Formula, Space group, System, Theory, Remark, Result
Zn_i in amorphous SiO2, -, "net charge +1, mean of per-cell minimum-energy sites", DFT (r2SCAN), this method missed its lab check; a learned potential made the glass, distance from Zn to its nearest atom 2.12 Å
F_O in amorphous In-Ga-Zn-O (In:Ga:Zn = 2:1:1), -, "on a threefold-coordinated O site with Ga (1.83, 1.88 Å) and In (2.12 Å) neighbors in the pristine host", DFT (r2SCAN), a learned potential made the glass; not checked against measurements; one site in one model, "reaction energy of filling the O vacancy (negative if favourable) (from ½F2, charge 0 when empty and +1 when filled, Fermi level at the conduction band minimum) -4.69 eV; reaction energy of filling the O vacancy (negative if favourable) (from ½F2, charge +2 when empty and +1 when filled, Fermi level at the conduction band minimum) -3.82 eV"
W, Im-3m, "(7 7 -2) surface, unreconstructed, vicinal to (110)", DFT (PBEsol), not checked against measurements, surface energy 3.84 J/m2
alpha-Ge, -, "Al on a lattice site complexed with the vacancy, at the measured lattice, charge -3, atom: Al with 6 Ge at 2.72 to 2.73 Å, part of the defect", DFT (r2SCAN), -, Bader charge of Al (ground state) 1.65 e
otherwise H-covered Si(110), -, "band of the bend of SiH bonded to three Si (6 modes per cell) at the reacting site before the step SiHCl3(g) → SiCl3* + H* (at two bonded surface atoms (bare Si and bare Si)), 1.3 nm² cell", rev-vdW-DF2, not checked against measurements, "infrared intensity (per cell, field normal to the surface) 3.7 km/mol"
Mo5Si3, I4/mcm, "off-center N on Si's site, the 8h Si site", DFT (PBEsol), not checked against measurements, "formation energy relative to that of N's most stable site (extreme Mo-rich limit, where a native defect costs no energy) 0.00 eV; formation energy relative to that of N's most stable site (extreme Si-rich limit, where a native defect costs no energy) 1.52 eV; formation energy relative to that of N's most stable site (chemical potentials midway between their two extremes) 0.59 eV"
amorphous InGaZnO_x (In/Ga/Zn molar ratio 5/1/3), -, "O atom (bonded to 2 In and 2 Zn; 2.88 Å from the defect) at an O vacancy (charge 0; the missing O was bonded to 3 In and 1 Zn; nearest metals In at 1.7 Å, In at 1.8 Å, In at 2.7 Å, Zn at 2.7 Å and In at 3.6 Å)", DFT (r2SCAN), not checked against measurements; a learned potential made the glass; with the core hole its sign may differ, initial-state O 1s binding-energy shift (relative to its element's mean in the defect-free film) 0.22 eV; initial-state O 1s binding-energy shift (relative to the same atom without the defect) 0.00 eV
"initially bare AlN(10-10), after adsorbing 6.5 Cl per nm²", -, "reaction 1/2 Cl2(g) → Cl(surface), 0.93 nm² cell", r2SCAN+rVV10, "not checked against measurements; a rebuilt layer, which a real surface needn't reach", mean reaction energy (from zero up to this coverage) -2.35 eV; mean reaction energy (from 4.3 per nm² up to this coverage) -2.82 eV
F on O's site in amorphous InGaZnO4 of low density (5.24 g/cm³), -, "charge -1, as a fluoride ion, with two electrons trapped near it, with F bonded to In at 2.11 Å, In at 2.14 Å", DFT (r2SCAN), a learned potential made the glass; in a larger cell the conduction band may take its electrons, "highest harmonic wavenumber of the defect's atoms, with the host held 422 cm-1; Bader charge of that F -0.82 e"
"NiAl(110) slab, initially bare, with I surface coverage of 13.0 atoms per square nanometre", -, surface unit cell of 0.92 nm², r2SCAN+rVV10, "a rebuilt layer, which a real surface needn't reach", mean Bader charge before the modification (surface Ni bonded to 1 I of the added atoms) -1.81 e; mean Bader charge after the modification (surface Ni bonded to 1 I of the added atoms) -1.55 e; mean length of the intact back bonds to Al before the modification (surface Ni bonded to 1 I of the added atoms) 2.444 Å; mean length of the intact back bonds to Al after the modification (surface Ni bonded to 1 I of the added atoms) 2.439 Å
L12 Cu3Au, Pm-3m, -, r2SCAN + Boltzmann transport, this method missed its lab check, phonon-limited resistivity at 295 K 3.09 μΩ cm; phonon-limited resistivity at 373 K 3.95 μΩ cm; phonon-limited resistivity at 673 K 7.17 μΩ cm
bare Mo(110) surface, -, "ordered monolayer of the alkyne C14H26 (R-C≡CH → RCC* + ½ H2, R = dodecyl), packing density 4.77 molecules/nm², 1 per supercell", rev-vdW-DF2, this kind of calculation missed its lab check; such tilts were far too large, tilt of the tails from the surface normal 33 degrees
amorphous InGaZnO_x (In/Ga/Zn molar ratio 3/1/1), -, "O atom (neighbours Ga at 1.86 Å (which has 4 O), In at 2.14 Å (6 O), In at 2.19 Å (6 O), In at 2.39 Å (4 O); 3.27 Å from the defect) at an O vacancy holding one H (charge -1; as H on metal; the missing O was bonded to 2 In and 2 Zn; nearest metals Zn at 2.0 Å, In at 2.3 Å, In at 2.4 Å, Ga at 2.5 Å and Zn at 2.6 Å)", DFT (r2SCAN), "not checked against measurements; a learned potential made the glass; it may ionize in a larger cell; metals trap two of the electrons, and in HSE06 such forms are almost never as stable as charge +1; without the cell's charged background, about 0.2 eV higher per unit of positive charge; with the core hole its sign may differ", initial-state O 1s binding-energy shift (relative to its element's mean in the defect-free film) 0.34 eV; initial-state O 1s binding-energy shift (relative to the same atom without the defect) -0.34 eV
Cu(100) with subsurface interstitial H, -, "1.7 H atoms/nm², lowest-energy site 2.15–4.3 Å below the surface", rev-vdW-DF2, -, vibrational frequency of H in the fixed host (lowest of three modes) 675 cm⁻¹; vibrational frequency of H in the fixed host (middle of three modes) 706 cm⁻¹; vibrational frequency of H in the fixed host (highest of three modes) 710 cm⁻¹
β-Si3N4, -, "C in an interstitial position, charge 0, spin 1, about Cs symmetry, nucleus: Si with 4 N at 1.73 to 1.74 Å, 5.25 Å from the atom with the most spin", hybrid DFT (HSE06), -, net spin on the atom (in its Voronoi cell) 0.003 electrons; net s spin on the atom (in its PAW sphere) 0.001 electrons; net p spin on the atom (in its PAW sphere) 0.001 electrons
"missing O atom with 2 H atoms added, near the boundary of monoclinic HfO2(001) on amorphous SiO2", -, "1.5 Å from interface 1, on the monoclinic HfO2 side", DFT (r2SCAN), one site in one model; not checked against measurements, binding energy (positive if bound) relative to 2 free H atoms (charge +2 before and after) 6.22 eV; binding energy (positive if bound) relative to 2 free H atoms (charge +1 before and after) 4.92 eV; binding energy (positive if bound) relative to 2 free H atoms (charge 0 before and after) 6.21 eV; binding energy (positive if bound) relative to 2 free H atoms (charge -1 before and after) 6.49 eV; binding energy (positive if bound) relative to 2 free H atoms (charge -2 before and after) 6.85 eV; binding energy (positive if bound) relative to 2 free H atoms (Fermi level at mid-gap of monoclinic HfO2) 6.22 eV
surface reaction cyclo[C(C(CH2)(CH3))CHCHC(CH3)CHCH](a) → cyclo[C(C(CH2)2)CHCHC(CH3)CHCH](a) + H(a) on the Ru(10-15) facet, -, -, r2SCAN+rVV10//rev-vdW-DF2, not checked against measurements, reaction energy (each species adsorbed separately) -0.47 eV
monoclinic ZrO2, -, "Ge at the Zr position, charge -1, spin 1/2, about C1 symmetry, nucleus: O with 1 Ge at 1.84 Å and 2 Zr at 2.10 to 2.17 Å, 1.84 Å from the atom with the most spin", PBEsol on HSE06 geometries, this charge is never the stable one, isotropic ¹⁷O hyperfine coupling a -56.6 MHz; axial ¹⁷O hyperfine coupling b (A∥ = a + 2b) -12.0 MHz; quadrupole coupling eQVzz/h of ¹⁷O -4.43 MHz; net spin on the atom (in its Voronoi cell) 0.077 electrons
gas-phase reaction Ge(nPr)Cl3 → GeCl3 + nPr, -, -, a collision-limit estimate on CCSD(T)//PBE0-D3(BJ), not checked against measurements, log10 of an upper bound on the high-pressure rate constant in s⁻¹ (200 °C) -16.5; log10 of an upper bound on the high-pressure rate constant in s⁻¹ (300 °C) -10.1; log10 of an upper bound on the high-pressure rate constant in s⁻¹ (400 °C) -5.6
bare InP(110), -, "C atom (in C6H18HfN3; bonded to 3 H and N; one of 6 alike) of the adsorbed product of the step Hf(NMe2)4 → Hf(NMe2)3* + NMe2*, coverage 0.68 per nm²", r2SCAN on r2SCAN+rVV10 geometries, the product may have lower forms, "Bader charge of C (ground state) 0.40 e; Bader charge of C (with the core hole, counting its charge) -0.75 e; adsorbate's gain of Bader electrons with the core hole (which overstates the charge transfer) 0.19; range of the initial-state C 1s shifts over the like atoms (highest less lowest) 0.37 eV"
atomic H adsorbed on amorphous Ta2O5 with 4.7 OH per nm², -, coverage 0.79 per nm², r2SCAN+rVV10, "one small patch, and a learned potential made the glass; the surface is metastable, as it has a lower form", deformation energy of the surface 0.73 eV; interaction energy of the deformed adsorbate and surface -2.37 eV; nonlocal dispersion term of the adsorption energy -0.05 eV; zero-point energy change on adsorption 0.30 eV; highest harmonic wavenumber of the adsorbate 3620 cm-1
AlN constrained to the flat-layered hexagonal structure with Sc (50% of total cations) segregated to every second cation layer along [0001], -, unstrained Al24Sc24N48 supercell, r2SCAN+rVV10, -, volume per cation site 23.29 Å³; c/a ratio 1.234
amorphous InGaZnO_x (In/Ga/Zn molar ratio 2/2/1), -, "In atom (bonded to 5 O at 2.07 to 2.31 Å), quenched sample no. 1, free of defects", r2SCAN with semicore states, "such values missed their lab check, which had only other elements; a learned potential made the glass", quadrupole coupling C_Q of ¹¹⁵In -237 MHz
am-HfO2 with a surface OH concentration of 6.7 per nm², -, "Cl atom (bonded to Mo, and to Hf of the surface; accepting an H bond from O) of intact adsorbed MoOCl4, at a coverage of 0.84/nm²", r2SCAN ΔSCF on r2SCAN+rVV10 geometries, "its lab check passed, but had no case like this; one small patch, and a learned potential made the glass; at best metastable, as a reacted form is lower; a bond of the surface opens", "core-level Cl 2p3/2 binding energy (from the vacuum level of the adsorbate-free surface, calibrated to one measured line) 203.25 eV"